First-principles data

DFT-PBEsol gives Al adatom (single) on Al(111), top layer Al_3Mn in composition (remark: the added element's arrangement is assumed) a distance to the closest Al atom at the transition state for the easiest surface hop of 2.61 Å, a perpendicular height at the transition state for the most favourable hop, referenced to the clean surface's highest atom of 2.03 Å, a Bader charge at the saddle point for the most favorable hop of 0.11 e and a magnitude of the adatom's Hirshfeld spin moment at the transition state of the lowest-barrier hop of 0.05 μB.